Calculated properties

## In$_{2}$AlSb$_{3}$ (Cmc2$_{1}$, No. 36), substitutional Mg on the Al site ($\mathrm{Mg_{Al}}$), 1-in-4 replacement
HSE06 hybrid DFT results
density of states within about 0.4 eV of the Fermi level: 0.253 states/eV per atom

## TiV$_{2}$C$_{2}$ (Immm, No. 71), (010) surface plane, film 6.0 angstroms in thickness
MS-PBEl results
density of states within about 0.2 eV of the Fermi level: 0.664 states/eV per atom

## hR24-WB3 (R-3m), V substituting for W, 25% V
TPSS results
density of states within about 0.4 eV of the Fermi level: 0.112 states/eV per atom

## AuCu$_{3}$ (Pmmm, No. 47)
PET-OMat-S (machine-learned potential) results
shear modulus (Hill average): 35.93 GPa
Young's modulus (Hill average): 99.34 GPa
Poisson's ratio (Hill average): 0.383
longitudinal speed of sound in a polycrystal: 3.967 km/s
transverse speed of sound in a polycrystal: 1.731 km/s
elastic Debye temperature: 244.9 K
experiment: AuCu3 (Pm-3m): Debye temperature = 284 K; AuCu3 (fcc, Fm-3m): Young's modulus = 114.74 GPa (polycrystal)

## Cs2Se (Fdd2)
HSE06 hybrid DFT results
calculated band gap: 2.83 eV

## CdTaNbO6 (Cm)
HSE06 hybrid DFT results
remark: doubtful: it includes the strain energy of another functional's geometry
energy of mixing from CdTa2O6 and CdNb2O6 in the C2/m structure: -0.284 meV/atom

## Sr$_{3}$GeO (Imma, No. 74), substitutional Si on the Ge site ($\mathrm{Si_{Ge}}$), 1-in-8 replacement
SCAN+rVV10 results
remark: doubtful: it includes the strain energy of another functional's geometry
substitution energy: 0.48 eV

## MgAuF5 (P-1), neutral F vacancy (site 2 of 3), 28-atom cell
r2SCAN meta-GGA results
net spin moment of the cell: 1.001 μB
largest spin moment on one atom: 0.578 μB

## Fe5Sb4 (Imm2)
PET-OMat-S (machine-learned potential) results
formation energy: 0.03 eV/atom

## CdHg$_{2}$Zn$_{2}$Te$_{5}$ (R3m, No. 160)
HSE06 hybrid DFT results
calculated smallest direct gap: 0.854 eV

## CaMg3O4 (Pmmm), N substituting for O (site 2 of 3), 1 in 16
HSEsol results
calculated widest gap near the Fermi level: 2.809 eV
calculated gap between filled and empty levels: 2.268 eV
net spin moment of the cell: 1 μB
largest spin moment on one atom: 0.701 μB

## Zr$_{4}$N$_{3}$ (I4/mmm, No. 139), neutral N interstitial ($\mathrm{N_{i}}$), calculated in a cell of 35 atoms
r2SCAN meta-GGA results
largest shift of a host atom: 0.057 Å